Relaxed structures from a DFT study of AlH(CH3)2 adsorbed on Al-terminated γ-TiAl(110) precovered with 17.5 Al per nm²

They can include metastable forms and reference structures, such as a clean host or a free molecule. Learned potentials proposed many of the starting structures, and made any amorphous part.

A slab (Al73C2H7Ti36), relaxed in rev-vdW-DF2 with the first 48 atoms held:
118
Lattice="12.1905 0 0 -4.0635 11.2331 0 0 0 27.5" pbc="T T F"
Al 0 1.404 6
Al 4.064 1.404 6
Al 8.127 1.404 6
Al 0 4.212 6
Al 4.064 4.212 6
Al 8.127 4.212 6
Al 0 7.021 6
Al 4.064 7.021 6
Al 8.127 7.021 6
Al 0 9.829 6
Al 4.064 9.829 6
Al 8.127 9.829 6
Ti 2.032 0 7.404
Ti 6.095 0 7.404
Ti 10.159 0 7.404
Ti 2.032 2.808 7.404
Ti 6.095 2.808 7.404
Ti 10.159 2.808 7.404
Ti -2.032 5.617 7.404
Ti 2.032 5.617 7.404
Ti 6.095 5.617 7.404
Ti -2.032 8.425 7.404
Ti 2.032 8.425 7.404
Ti 6.095 8.425 7.404
Al 0 1.404 8.808
Al 4.064 1.404 8.808
Al 8.127 1.404 8.808
Al 0 4.212 8.808
Al 4.064 4.212 8.808
Al 8.127 4.212 8.808
Al 0 7.021 8.808
Al 4.064 7.021 8.808
Al 8.127 7.021 8.808
Al 0 9.829 8.808
Al 4.064 9.829 8.808
Al 8.127 9.829 8.808
Ti 2.032 0 10.212
Ti 6.095 0 10.212
Ti 10.159 0 10.212
Ti 2.032 2.808 10.212
Ti 6.095 2.808 10.212
Ti 10.159 2.808 10.212
Ti -2.032 5.617 10.212
Ti 2.032 5.617 10.212
Ti 6.095 5.617 10.212
Ti -2.032 8.425 10.212
Ti 2.032 8.425 10.212
Ti 6.095 8.425 10.212
Al -0.001 1.407 11.625
Al 4.059 1.407 11.624
Al 8.132 1.406 11.624
Al 0.001 4.213 11.623
Al 4.058 4.211 11.629
Al 8.132 4.211 11.629
Al 0.002 7.013 11.623
Al 4.061 7.015 11.618
Al 8.127 7.013 11.618
Al 0.001 9.834 11.616
Al 4.065 9.832 11.616
Al 8.125 9.831 11.618
Ti 2.019 -0.001 13.018
Ti 6.099 0.003 13.008
Ti 2.021 2.807 13.035
Ti 6.095 2.811 13.014
Ti 10.17 2.806 13.037
Ti -2.023 5.615 13.038
Ti 2.026 5.615 13.04
Ti 6.093 5.611 13.013
Ti -2.032 8.423 12.979
Ti 2.039 8.429 12.991
Ti 6.088 8.417 12.993
Ti 6.104 11.232 13.018
Al -0.003 1.402 14.442
Al 4.059 1.407 14.418
Al 8.134 1.404 14.423
Al 0.001 4.21 14.38
Al 4.058 4.214 14.431
Al 8.132 4.211 14.429
Al 0.005 7.041 14.406
Al 4.062 7.024 14.407
Al 8.126 7.019 14.399
Al 0.001 9.836 14.389
Al 4.067 9.828 14.402
Al 8.121 9.815 14.394
Al 6.097 0.02 15.848
Al -2.037 8.438 15.796
Al 6.089 8.409 15.828
Al 2.043 8.463 15.824
Al 2.029 0.01 15.855
Al 2.018 2.822 15.89
Al 6.095 2.812 15.851
Al 10.172 2.796 15.89
Al -2.034 5.641 15.899
Al 6.095 5.616 15.852
Al 2.035 5.669 15.9
Al 6.097 11.21 15.861
Al -0.006 1.28 17.311
Al 4.072 1.425 17.321
Al 8.121 1.397 17.326
Al 4.09 4.227 17.329
Al 8.1 4.202 17.326
Al 0.005 4.317 17.299
Al 4.072 7.04 17.329
Al 8.12 7.003 17.323
Al -0.004 7.146 17.265
Al 8.13 9.741 17.285
Al 4.063 9.828 17.324
Al 0 9.874 17.31
H 0.01 4.259 18.994
Al 0.001 2.587 19.634
H 2.579 2.804 19.929
H 9.615 2.831 19.929
C 1.743 2.449 20.552
C 10.448 2.47 20.553
H 1.959 1.404 20.827
H 10.221 1.428 20.832
H 1.737 3.044 21.48
H 10.46 3.068 21.479

A slab (Al73C2H7Ti36), relaxed in rev-vdW-DF2 with the first 48 atoms held:
118
Lattice="12.1905 0 0 -4.0635 11.2331 0 0 0 27.5" pbc="T T F"
Al 0 1.404 6
Al 4.064 1.404 6
Al 8.127 1.404 6
Al 0 4.212 6
Al 4.064 4.212 6
Al 8.127 4.212 6
Al 0 7.021 6
Al 4.064 7.021 6
Al 8.127 7.021 6
Al 0 9.829 6
Al 4.064 9.829 6
Al 8.127 9.829 6
Ti 2.032 0 7.404
Ti 6.095 0 7.404
Ti 10.159 0 7.404
Ti 2.032 2.808 7.404
Ti 6.095 2.808 7.404
Ti 10.159 2.808 7.404
Ti -2.032 5.617 7.404
Ti 2.032 5.617 7.404
Ti 6.095 5.617 7.404
Ti -2.032 8.425 7.404
Ti 2.032 8.425 7.404
Ti 6.095 8.425 7.404
Al 0 1.404 8.808
Al 4.064 1.404 8.808
Al 8.127 1.404 8.808
Al 0 4.212 8.808
Al 4.064 4.212 8.808
Al 8.127 4.212 8.808
Al 0 7.021 8.808
Al 4.064 7.021 8.808
Al 8.127 7.021 8.808
Al 0 9.829 8.808
Al 4.064 9.829 8.808
Al 8.127 9.829 8.808
Ti 2.032 0 10.212
Ti 6.095 0 10.212
Ti 10.159 0 10.212
Ti 2.032 2.808 10.212
Ti 6.095 2.808 10.212
Ti 10.159 2.808 10.212
Ti -2.032 5.617 10.212
Ti 2.032 5.617 10.212
Ti 6.095 5.617 10.212
Ti -2.032 8.425 10.212
Ti 2.032 8.425 10.212
Ti 6.095 8.425 10.212
Al 0.005 1.414 11.646
Al 4.066 1.402 11.626
Al 8.12 1.402 11.627
Al -0.001 4.205 11.645
Al 4.066 4.208 11.619
Al 8.125 4.207 11.618
Al -0.001 7.001 11.618
Al 4.066 7.021 11.61
Al 8.129 7.024 11.608
Al -0.001 9.832 11.616
Al 4.06 9.84 11.622
Al 8.13 9.848 11.619
Ti 2.057 0.011 13.03
Ti 10.149 0.017 13.026
Ti 6.091 2.807 13.021
Ti 2.063 5.602 13.03
Ti 6.101 5.629 12.974
Ti 10.125 5.61 13.029
Ti -2.038 8.422 12.977
Ti 2.033 8.407 12.968
Ti 6.1 8.448 12.982
Ti 2.083 2.81 13.067
Ti 10.12 2.81 13.056
Ti 2.012 11.229 13.051
Al 0.006 1.416 14.418
Al 4.06 1.396 14.423
Al 8.098 1.402 14.392
Al -0.002 4.19 14.418
Al 4.104 4.215 14.45
Al 8.099 4.216 14.437
Al 0 6.992 14.383
Al 4.084 7.027 14.375
Al 8.121 7.041 14.381
Al -0.008 9.786 14.373
Al 4.045 9.829 14.407
Al 8.13 9.849 14.406
Al 6.096 2.805 15.825
Al 6.109 5.667 15.774
Al 2.041 8.346 15.774
Al -2.051 8.371 15.792
Al 6.097 8.474 15.805
Al 10.162 0.013 15.887
Al 2.092 2.778 15.927
Al 10.109 2.796 15.93
Al 2.05 5.559 15.875
Al 10.157 5.597 15.862
Al -2.021 11.185 15.868
Al 1.946 11.168 15.899
Al 0.004 9.637 17.213
Al 0.005 1.39 17.323
Al 0.007 4.176 17.32
Al 4.239 4.282 17.336
Al 8.086 4.338 17.285
Al 0.001 6.941 17.312
Al 4.091 7.045 17.281
Al 8.113 7.091 17.28
Al 4.046 9.784 17.292
Al 8.13 9.834 17.326
Al 7.901 1.329 17.388
Al 3.988 1.349 17.461
H 6.867 1.549 18.786
Al 6.286 3.23 18.887
C 3.582 1.127 19.412
H 2.761 0.4 19.529
H 3.27 2.078 19.87
H 4.452 0.74 19.966
C 6.205 3.507 20.839
H 6.042 4.571 21.068
H 5.384 2.926 21.286
H 7.149 3.192 21.311

A slab (Al73C2H7Ti36), relaxed in rev-vdW-DF2 with the first 48 atoms held:
118
Lattice="12.1905 0 0 -4.0635 11.2331 0 0 0 27.5" pbc="T T F"
Al 0 1.404 6
Al 4.064 1.404 6
Al 8.127 1.404 6
Al 0 4.212 6
Al 4.064 4.212 6
Al 8.127 4.212 6
Al 0 7.021 6
Al 4.064 7.021 6
Al 8.127 7.021 6
Al 0 9.829 6
Al 4.064 9.829 6
Al 8.127 9.829 6
Ti 2.032 0 7.404
Ti 6.095 0 7.404
Ti 10.159 0 7.404
Ti 2.032 2.808 7.404
Ti 6.095 2.808 7.404
Ti 10.159 2.808 7.404
Ti -2.032 5.617 7.404
Ti 2.032 5.617 7.404
Ti 6.095 5.617 7.404
Ti -2.032 8.425 7.404
Ti 2.032 8.425 7.404
Ti 6.095 8.425 7.404
Al 0 1.404 8.808
Al 4.064 1.404 8.808
Al 8.127 1.404 8.808
Al 0 4.212 8.808
Al 4.064 4.212 8.808
Al 8.127 4.212 8.808
Al 0 7.021 8.808
Al 4.064 7.021 8.808
Al 8.127 7.021 8.808
Al 0 9.829 8.808
Al 4.064 9.829 8.808
Al 8.127 9.829 8.808
Ti 2.032 0 10.212
Ti 6.095 0 10.212
Ti 10.159 0 10.212
Ti 2.032 2.808 10.212
Ti 6.095 2.808 10.212
Ti 10.159 2.808 10.212
Ti -2.032 5.617 10.212
Ti 2.032 5.617 10.212
Ti 6.095 5.617 10.212
Ti -2.032 8.425 10.212
Ti 2.032 8.425 10.212
Ti 6.095 8.425 10.212
Al 0.004 1.402 11.616
Al 4.058 1.389 11.615
Al 8.124 1.402 11.609
Al 0.004 4.224 11.615
Al 4.063 4.218 11.612
Al 8.122 4.22 11.614
Al -0.002 7.032 11.637
Al 4.073 7.024 11.631
Al 8.123 7.026 11.63
Al -0.001 9.825 11.644
Al 4.072 9.824 11.626
Al 8.125 9.826 11.623
Ti 10.157 0.009 13.005
Ti 2.04 2.815 12.998
Ti 6.071 2.8 12.977
Ti 10.164 2.817 12.968
Ti 2.042 5.627 13.007
Ti 6.1 5.61 13.032
Ti 10.146 5.626 13.019
Ti 2.072 8.425 13.048
Ti -2.049 11.232 13.029
Ti 2.053 11.223 13.022
Ti -2.071 8.432 13.062
Ti 6.114 8.426 13.064
Al 0.001 1.429 14.397
Al 4.058 1.395 14.397
Al 8.115 1.416 14.365
Al 0.001 4.224 14.387
Al 4.061 4.204 14.398
Al 8.125 4.191 14.374
Al 0 7.04 14.412
Al 4.08 7.014 14.445
Al 8.137 7.015 14.42
Al -0.003 9.819 14.413
Al 4.082 9.825 14.449
Al 8.104 9.843 14.386
Al 10.132 0.061 15.817
Al 2.034 2.821 15.831
Al 6.077 2.751 15.797
Al 10.169 2.844 15.77
Al -2.016 5.637 15.839
Al 2.013 5.595 15.828
Al 2.009 11.226 15.848
Al 2.059 0.061 15.88
Al 6.122 5.508 15.889
Al 2.071 8.41 15.886
Al 6.146 8.397 15.885
Al -2.085 8.464 15.923
Al 8.132 4.11 17.218
Al 4.069 1.392 17.33
Al 8.116 1.445 17.273
Al -0.01 1.532 17.271
Al 4.059 4.14 17.318
Al -0.001 4.258 17.305
Al 4.041 6.885 17.279
Al 0.015 7.039 17.306
Al 0.007 9.831 17.315
Al 4.035 9.947 17.292
Al 8.017 10.048 17.265
Al 8.214 6.878 17.396
Al 5.836 8.633 18.675
H 7.284 9.7 18.773
C 8.763 7.038 19.322
H 9.753 6.553 19.375
H 8.868 8.069 19.691
H 8.086 6.488 19.991
H 5.754 6.836 20.54
C 5.728 7.935 20.519
H 4.765 8.256 20.948
H 6.542 8.317 21.153

A slab (Al73C2H7Ti36), relaxed in rev-vdW-DF2 with the first 48 atoms held:
118
Lattice="12.1905 0 0 -4.0635 11.2331 0 0 0 27.5" pbc="T T F"
Al 0 1.404 6
Al 4.064 1.404 6
Al 8.127 1.404 6
Al 0 4.212 6
Al 4.064 4.212 6
Al 8.127 4.212 6
Al 0 7.021 6
Al 4.064 7.021 6
Al 8.127 7.021 6
Al 0 9.829 6
Al 4.064 9.829 6
Al 8.127 9.829 6
Ti 2.032 0 7.404
Ti 6.095 0 7.404
Ti 10.159 0 7.404
Ti 2.032 2.808 7.404
Ti 6.095 2.808 7.404
Ti 10.159 2.808 7.404
Ti -2.032 5.617 7.404
Ti 2.032 5.617 7.404
Ti 6.095 5.617 7.404
Ti -2.032 8.425 7.404
Ti 2.032 8.425 7.404
Ti 6.095 8.425 7.404
Al 0 1.404 8.808
Al 4.064 1.404 8.808
Al 8.127 1.404 8.808
Al 0 4.212 8.808
Al 4.064 4.212 8.808
Al 8.127 4.212 8.808
Al 0 7.021 8.808
Al 4.064 7.021 8.808
Al 8.127 7.021 8.808
Al 0 9.829 8.808
Al 4.064 9.829 8.808
Al 8.127 9.829 8.808
Ti 2.032 0 10.212
Ti 6.095 0 10.212
Ti 10.159 0 10.212
Ti 2.032 2.808 10.212
Ti 6.095 2.808 10.212
Ti 10.159 2.808 10.212
Ti -2.032 5.617 10.212
Ti 2.032 5.617 10.212
Ti 6.095 5.617 10.212
Ti -2.032 8.425 10.212
Ti 2.032 8.425 10.212
Ti 6.095 8.425 10.212
Al 0.004 1.403 11.624
Al 4.062 1.403 11.624
Al 8.131 1.402 11.637
Al 0.001 4.212 11.617
Al 4.064 4.208 11.622
Al 8.125 4.202 11.623
Al 0 7.021 11.617
Al 4.063 7.023 11.616
Al 8.124 7.018 11.614
Al 0 9.832 11.623
Al 4.062 9.84 11.626
Al 8.127 9.83 11.621
Ti 6.082 0.005 13.035
Ti 10.185 0.006 13.035
Ti 2.03 2.808 13.021
Ti 6.088 2.802 13.032
Ti 10.186 2.8 13.031
Ti 2.034 5.621 12.999
Ti 6.095 5.618 12.998
Ti 10.147 5.611 12.994
Ti -2.032 8.414 12.998
Ti 2.031 8.428 13.007
Ti 6.088 8.427 13.001
Ti -2.034 11.23 13.026
Al 0.011 1.41 14.445
Al 4.045 1.406 14.393
Al 8.134 1.405 14.412
Al -0.001 4.221 14.384
Al 4.067 4.224 14.411
Al 8.123 4.198 14.415
Al 0 7.019 14.399
Al 4.065 7.028 14.402
Al 8.118 7.017 14.398
Al -0.005 9.822 14.422
Al 4.059 9.842 14.422
Al 8.124 9.814 14.408
Al 2.025 2.846 15.835
Al 6.103 5.612 15.832
Al 10.134 5.612 15.832
Al 2.04 5.66 15.839
Al -2.037 8.411 15.833
Al 6.087 8.419 15.838
Al 2.034 8.461 15.847
Al 6.091 0.02 15.91
Al 6.095 2.806 15.9
Al 10.176 2.801 15.873
Al -2.045 11.215 15.855
Al 6.1 11.214 15.885
Al 0.013 1.381 17.317
Al 8.128 1.406 17.332
Al 8.127 4.21 17.336
Al -0.008 4.268 17.277
Al 4.094 4.254 17.272
Al -0.009 7.036 17.32
Al 4.07 7.037 17.317
Al 8.12 7.002 17.323
Al -0.004 9.82 17.301
Al 4.069 9.828 17.34
Al 8.12 9.775 17.297
Al 3.81 1.429 17.453
H 2.979 1.465 18.964
H 2.107 4.568 19.52
Al 1.413 2.004 19.595
C 1.722 3.843 20.254
H -2.993 10.811 20.456
H 0.796 4.268 20.677
C 0.893 0.584 20.867
H -0.176 0.652 21.124
H 2.461 3.789 21.074
H 1.47 0.68 21.802
